LAK ΔSCF on r²SCAN geometries run on InGaZnO4 (amorphous, low density, 5.24 g/cm³), hydroxyl's O at interstitial H (charge -1; with two electrons trapped on metals) (remark: a learned potential made the glass; without the cell's charged background, about 0.2 eV higher per unit of positive charge; some sites may ionize in a larger cell; some sites aren't minima in HSE06; most sites include a lasting rearrangement of the glass; most sites are probably less stable than at charge +1) finished: O 1s BE shift vs. the defect-free film's O mean (average of 32 sites) = 1.11 eV, O 1s core-level binding energy shift relative to the O average in the defect-free film (minimum over 32 sites) = 0.12 eV, XPS binding-energy shift of O 1s from the oxygen average in the defect-free film (highest value among 32 sites) = 1.83 eV, site-averaged oxygen 1s core-electron binding energy shift (ΔCEBE) for the 3 sites bonded to 1 gallium and 1 zinc atoms, relative to the oxygen mean in the defect-free film = 1.30 eV, site-averaged oxygen 1s core-electron binding energy shift (ΔCEBE) for the 6 sites bonded to 2 indium and 1 zinc atoms, relative to the oxygen mean in the defect-free film = 1.44 eV, average O 1s binding energy shift of the 3 O atoms coordinated by 3 In, with respect to the O average in the defect-free film = 1.34 eV
HSE06 ΔSCF run on model 3 of the SiO2/Si(001) interface, O atom (bonded to 2 Si at 1.63 to 1.65 Å with an angle of 129°; 1.6 Å from the defect's centre; 0.4 Å into the amorphous SiO2 from the interface) at a regular Si-Si bond with added 2 H (charge 0; 0.6 Å into the Si from the interface) in a stack (remark: atoms' shifts narrowly missed their lab check; one small model of the interface; atoms move off their sites; a lower structure may be missing) finished: core-level shift (CLS) of O 1s from its mean binding energy inside the pristine (defect-free) amorphous SiO2 = -0.83 eV
r²SCAN ΔSCF run on cubic O3Y2, Sb substitutional on Y, charge 0, on the Y site with 6 O at 2.28 Å, atom: O with 1 Sb at 2.14 Å and 3 Y at 2.32 to 2.42 Å, 2.1 Å from the defect (remark: such values missed their lab check) finished: O 1s XPS chemical shift relative to the defect-free host = 0.36 eV, O 1s BE shift due to initial-state effects, relative to the perfect lattice = 0.65 eV, core-hole screening component of the oxygen 1s XPS chemical shift vs. the defect-free crystal = -0.29 eV
r²SCAN ΔSCF on r²SCAN+rVV10 geometries run on α-cristobalite SiO2(101) with 4.9 single silanols per nm², O atom (in C4H13HfN2O; bonded to H and Hf; accepting an H bond from O) of the adsorbed product of the step O-Hf(C5H5)(NMe2)2* + H2O → O-Hf(NMe2)2(OH)* + CpH (earlier: HfCp(NMe2)3 binds at O-H and loses NMe2 as HNMe2), coverage 0.61 per nm² (remark: not checked against measurements; the product may have lower forms) finished: O 1s core-level shift with respect to O bound to 2 H atoms in gaseous H2O = -2.41 eV, O 1s BE shift, initial-state part (reference: O bonded to 2 H in gas-phase H2O) = 0.23 eV, final-state relaxation contribution to the O 1s chemical shift from oxygen bonded to 2 hydrogen atoms in the free H2O molecule = -2.64 eV
LAK ΔSCF on r²SCAN geometries run on amorphous In-Ga oxide (In:Ga = 1:1), O atom (of a hydroxyl; neighbours In at 2.26 Å (which has 6 O), In at 2.28 Å (5 O), In at 2.33 Å (6 O); H at 0.980 Å; 0.98 Å from the defect) at interstitial H (charge +1; as a hydroxyl; nearest metals In at 2.7 Å, In at 2.7 Å, Ga at 2.8 Å, In at 2.8 Å and In at 2.9 Å) (remark: a learned potential made the glass; includes a lasting rearrangement of the glass; without the cell's charged background, about 0.2 eV higher per unit of positive charge) finished: O 1s XPS binding energy shift vs. the mean over O atoms in the defect-free film = 1.54 eV